First-principles data

formula; symmetry; case; observed; functional; remark; result
orthorhombic La2AlSi (010) surface; #26; 6.1 Å slab; -; rev-vdW-DF2; -; work function 3.40 eV
L12 Fe3Pt; Pm-3m; In substituting for Fe, 1 in 24; -; PBEsol; doubtful; net spin magnetic moment per cell 61.03 μB
orthorhombic Mg2Ir2Al (100) surface; #71; 7.8 Å slab; -; HSE06; -; density of states within about 0.2 eV of the Fermi energy 0.349 states/eV per atom
hexagonal Zr6TeSe5; #189; -; -; BEEF-vdW; -; "density of states within about 0.4 eV of the Fermi energy 0.430 states/eV per atom; alloy formation enthalpy from the P63/mmc parent compounds ZrTe and ZrSe 21.04 meV atom⁻¹"
tetragonal VCo2Ga3; #123; neutral Co_V, simulation box of 24 atoms; -; r2SCAN+rVV10; doubtful; "density of states within about 0.4 eV of the Fermi energy 0.529 states/eV per atom; spin polarization near the Fermi level 10.70 %; net spin magnetic moment per cell 7.033 μB; maximum local spin moment 1.640 μB"
wurtzite InN; -; -; band gap = 0.7 eV (approximate); HSE06; -; "theoretical maximum gap around the Fermi energy 0.694 eV; theoretical gap between the highest occupied and lowest unoccupied levels 0.694 eV"
Cu2FeSnS4; I-42m; (100) surface, 5.4 Å film; -; LDA; not the ground state; work function 5.23 eV
RbKCaH4; I4mm; (100) surface, 8.8 Å film; -; PBEsol; -; γ_surf 0.28 J/m²
tetragonal La2GaSb4; #115; -; -; optB88-vdW; -; density of states within about 0.4 eV of the Fermi energy 0.330 states/eV per atom
orthorhombic ordered AlP0.2Sb0.8; #44; -; -; r2SCAN; -; "lattice constant a 4.268 Å; b 21.35 Å; unit-cell edge length c 6.022 Å"
tetragonal YLuCu4O8; #82; -; -; HSE06; -; theoretical band gap Eg 0.00 eV
NdTeCl; -; (001) thin film, thickness of about 8 Å, with substitution of the outermost Te by Se; -; HSE06; -; electron affinity χ 4.55 eV
lakargiite (CaZrO3); -; (001) face, 11.1 Å slab; -; HSE03; -; electron affinity χ 1.52 eV
tetragonal PdNiCu (110) surface; #107; 9.4 Å slab; -; r2SCAN; -; γ_surf 1.81 J/m²
monoclinic Pb6STe2Se3; #12; -; -; PBEsol; -; atomic volume 29.3 Å^3/atom
monoclinic Ru2CuAl6; #12; -; -; MACE-MPA-0 (machine-learned potential); -; K0 141 GPa
orthorhombic ordered Mg0.5Zn0.5Se (010) surface; #26; 21.3 Å slab; -; MS0; -; theoretical band gap Eg 2.52 eV
hexagonal Nb2WCN2; #187; F_N, 1 in every 8 substituted; -; r2SCAN; -; "lattice constant a 2.947 Å; unit-cell edge length c 8.804 Å; average bond length at the dopant site (6 nearest neighbors) 2.340 Å; per-atom volume change ΔV/V0 1.917 %"
monoclinic HgO; #15; -; -; r2SCAN+D3(BJ); -; "lattice constant a 6.378 Å; b 3.524 Å; unit-cell edge length c 6.606 Å"
AgCu3; Imma; (110) surface, 7.9 Å film; -; HSE06; -; density of states within about 0.2 eV of the Fermi energy 0.237 states/eV per atom
rhombohedral CsRbI2Cl12; #166; -; -; HSE06; -; "ρ_calc 2.727 g/cc; mean NN distance 2.609 Å; lattice constant a 10.32 Å; unit-cell edge length c 17.78 Å; mean Cs–neighbor distance (12 nearest neighbors) 3.832 Å; mean Rb–neighbor distance (12 nearest neighbors) 3.728 Å"
rhombohedral Sc2NiZn3; #166; neutral Sc_Zn, simulation box of 24 atoms; -; PBEsol; -; density of states within about 0.4 eV of the Fermi energy 0.844 states/eV per atom
tetragonal Mg2Ir5AlB2; #127; neutral Vac_Ir (14-fold site), 40-site supercell, all Δμ = 0 relative to the elemental phases; -; LDA; doubtful: it includes the strain energy of another functional's geometry; formation enthalpy 2.13 eV
CaYPt4In2; P-6m2; -; -; HSE12; -; density of states within about 0.2 eV of the Fermi energy 0.349 states/eV per atom
hexagonal Au2Bi3; #194; -; -; MACE-MPA-0 (machine-learned potential); -; formation energy from the elements -0.06 eV/atom
Ta3Mo; Pmma; (100) surface, 4.6 Å film; -; r2SCAN; -; work function 4.62 eV
hexagonal Fe6BGe2; #189; Pb_Ge, 1 in every 6 substituted; -; HSE06; -; "density of states within about 0.4 eV of the Fermi energy 0.361 states/eV per atom; spin polarization near the Fermi level -26.76 %; net spin magnetic moment per cell 46.66 μB; maximum local spin moment 2.962 μB"
LaRh2B2N; I4/mmm; -; -; PBEsol; -; density of states within about 0.4 eV of the Fermi energy 0.186 states/eV per atom
Ta4GeSi; P4/mcc; (101) surface, 3.9 Å film; -; r2SCAN; -; work function 4.24 eV
trigonal AlSnO3; #162; -; -; r2SCAN; -; average electron effective mass 0.35 mₑ
cubic Mn3GeC; #221; Sn_Ge, 1 in every 7 substituted; -; PBEsol; -; "density of states within about 0.4 eV of the Fermi energy 0.755 states/eV per atom; spin polarization near the Fermi level -27.36 %; net spin magnetic moment per cell 19.73 μB; maximum local spin moment 0.917 μB"
tetragonal Ru2CoNiAl4; #123; Mn_Ru (site 1 of 2), 1 in every 8 substituted; -; PBEsol; -; "lattice constant a 4.120 Å; unit-cell edge length c 5.798 Å; average bond length at the dopant site (8 nearest neighbors) 2.536 Å; per-atom volume change ΔV/V0 -0.313 %"